First-principles data

formula & space group & case & method & remark & result \\
\hline
oxygen interstitial close to the amorphous La₂O₃/amorphous SiO₂ interface & - & charge-dependent bonding (+2: 4 La + 1 O, -2: 4 La), 3.2 Å within a-La₂O₃ from interface 1 & HSE06 & one site in one model; includes a wider rearrangement of the stack; the defect moves or rebonds away from this site; not converged with the cell's size; its depth differs with its charge; this method missed its lab check; includes rebonding & mass-weighted distortion ΔQ (+2/-2) 26.0 amu^½ Å \\
bare Ir(111) & - & band of the symmetric Ir-O stretch of O bonded to three Ir (one mode per cell) at the reacting site after the step OH* → O* + H* (earlier: OH is adsorbed alone), 1.0 nm² cell & rev-vdW-DF2 & not checked against measurements; the product may have lower forms & IR band intensity per simulation cell (electric field along the surface normal) 3.2 km/mol \\
reaction Hf(CH3O)(MeCp)2(CH3)* → Hf(cyclo[C(CH2)CHCHCHCH])(CH3O)(MeCp)(CH3)* + H* on Si-terminated HfSi(210) (axes b < c < a) & - & - & harmonic transition-state theory on RPBE//rev-vdW-DF2 & - & log10 of the fraction of gas-phase collisions with the surface that lead to reaction at 300 °C -22.0 \\
α-gallium mononitride & - & cobalt-for-gallium substitution (Co_Ga), charge +1, spin 5/2, about C3v symmetry, nucleus: Ga with 4 N at 1.94 to 1.96 Å, 5.2 Å from the atom with the most spin & DD-PBE0 on HSE06 geometries & the isotropic part lacks core polarization & ⁶⁹Ga isotropic hyperfine coupling -1.63 MHz; anisotropic part (A∥ − a_iso)/2 of the ⁶⁹Ga hyperfine interaction 0.01 MHz \\
cubic Mo₃Al & Pm-3n & freestanding NW (wire axis ∥ [110], D = 0.64 nm), Al₄Mo₁₁ per period, 15 atoms in total & r2SCAN & - & bond deficit of the ideal cut normalised to the bulk bond count (r_cut = 3.32 Å) 43 %; fraction of undercoordinated atoms in the ideal bulk-cut structure 93 % \\
Fe adatom on bare NiAl(110) & - & not reacted with the substrate & RPBE & the same calculation in r2SCAN+rVV10 missed its lab check & Eb = E_slab + E_atom − E_slab+atom 2.88 eV \\
amorphous Al₂O₃ (7.2 F nm⁻²) & - & ligand transfer F* + HI → I* + HF, which hands I to a top Al atom (originally bonded to 2 O and 2 F), 1.11 nm² slab cell & transition-state theory on HSE06-D3(BJ)//r2SCAN+rVV10 & r2SCAN+rVV10 missed its lab check on barriers; a lower path may exist; one patch of a glass that a learned potential made; the barrier may be largely the molecule's release from another site; the surface is metastable, as it has a lower form & common logarithm of the reaction frequency per free site in s⁻¹ at 150 °C, gas supplied at 1 Torr -0.6; common logarithm of the reaction frequency per free site in s⁻¹ at 250 °C, gas supplied at 1 Torr 0.0; common logarithm of the reaction frequency per free site in s⁻¹ at 350 °C, gas supplied at 1 Torr 0.4; log10 k (k in s⁻¹) at 150 °C, starting from the adsorbed state 2.2; log10 k (k in s⁻¹) at 250 °C, starting from the adsorbed state 4.1; log10 k (k in s⁻¹) at 350 °C, starting from the adsorbed state 5.4 \\
polar o-phase (Pca21) Hf₀.₅Zr₀.₅O₂ (011) film with 8 layers of metal ions and vacuum on both sides & - & polar axis along c, alternating Hf and Zr planes, 1 NH₂⁻ adsorbed on the positive surface and 1 H⁺ on the negative surface per 37 Å² cell & LDA on r2SCAN+rVV10 geometries & not checked against measurements; the bare film is only metastable & E(products) − E(reactants) per pair of charges put on the faces when the bare slab takes up NH₃ -2.331 eV \\
pristine bixbyite Y₂O₃(111) surface & - & ligand transfer O* + SiF4 → O-SiF3* + F*, which hands F to a top Y atom (originally bonded to 5 O), 1.94 nm² slab cell & transition-state theory on HSE06-D3(BJ)//r2SCAN+rVV10 & not checked against measurements; the barrier may be largely the molecule's release from another site; the ligand ends on another atom & log10 k (k in s⁻¹) at 150 °C, starting from the adsorbed state 9.5; log10 k (k in s⁻¹) at 250 °C, starting from the adsorbed state 10.3; log10 k (k in s⁻¹) at 350 °C, starting from the adsorbed state 10.8 \\
Mg atom inserted into amorphous W₂C & - & atom relaxed after insertion at the largest voids, unweighted mean over sites & r2SCAN & not checked against measurements; a learned potential made the glass; an estimate, as the glass settled further at some sites & solution energy with respect to elemental bulk Mg 0.93 eV \\
orthorhombic iridium monosilicide & Pnma & osmium hopping between interstitial positions, b is the shortest and c the longest lattice vector & RPBE on r2SCAN geometries & not checked against measurements & migration barrier Em (∥ [010]) 2.07 eV; migration energy in the (001) plane 2.40 eV; 3D migration barrier 2.45 eV; highest saddle-point energy along the Os diffusion path relative to bulk Os 4.64 eV \\
orthorhombic hafnium(IV) oxide & Pca2₁ & yttrium-for-hafnium substitution (Y_Hf), charge +1, spin 1, about C1 symmetry, nucleus: Hf with 7 O at 2.02 to 2.18 Å, 2.18 Å from the atom with the most spin & PBEsol on HSE06 geometries & a lower, rearranged state exists; the defect's images may have set the spin's place; the electron may be partly the host's own & integrated spin magnetization in the atom's Voronoi volume -0.015 electrons \\
bare Pt(111) surface & - & Ge atom (in GeH3; bonded to 3 H, and to Pt of the surface) of the adsorbed product of the step GeH4 → GeH3* + H*, adsorbate coverage of 0.94 per nm² & r2SCAN on r2SCAN+rVV10 geometries & the program warned about the relaxation's electronic state; the product may have lower forms & ground-state partial charge on Ge from Bader analysis 1.19 e; Ge Bader charge (core-hole state, incl. hole charge) 1.05 e; screening electrons gained by the adsorbate with the core hole (Bader count, which overstates charge transfer) 0.76 \\
dissociation of adsorbed HI into adsorbed H and I on Ru(0001) with 2.0 preadsorbed CH₂CHCHCH₂ per nm² & - & slab cell with a surface area of 1.02 nm² & rev-vdW-DF2 & - & I–H distance in the transition state, breaking bond 1.83 Å; magnitude of the imaginary vibrational wavenumber at the saddle point, slab kept rigid 639 cm^-1; net atomic Bader charges summed over the adsorbate in the transition state -0.05 e; ZPE difference between transition state and initial state -0.04 eV \\
protonolysis reaction MoHCl₃(g) + H₂(g) → MoH₂Cl₂(g) + HCl(g) & - & - & transition-state theory with Eckart tunneling on CCSD(T)//ωB97X-D3(BJ) & the same calculation in ωB97M-V missed its lab check on rates; its basis overbinds saddles with such heavy atoms, so the barrier is probably too low & decadic logarithm of the reaction rate constant in cm³ per molecule per second at 100 °C in the high-pressure limit -30.3; decadic logarithm of the reaction rate constant in cm³ per molecule per second at 200 °C in the high-pressure limit -26.3; decadic logarithm of the reaction rate constant in cm³ per molecule per second at 300 °C in the high-pressure limit -23.7; decadic logarithm of the reaction rate constant in cm³ per molecule per second at 400 °C in the high-pressure limit -21.8 \\
amorphous SiBCN with 8% H (modelled as Si28B24N54C8H10) & - & reaction B-C + CH3OH → B-OCH3 + H-C of one molecule with one B-C bond, at one 1.53 Å bond picked for a low transition state, with the attacked B bonded to 2 N and 1 C, and the leaving C to 2 B and 2 Si at angles of 86°, 113° and 129° to the bond & rev-vdW-DF2 on r2SCAN+rVV10 geometries & not checked against measurements; the glass is a bond-switching model; this glass's gap and easiest reactions may be those of defects & energy of the unreacted molecule adjacent to the bond vs. the isolated molecule and guest-free glass -0.40 eV \\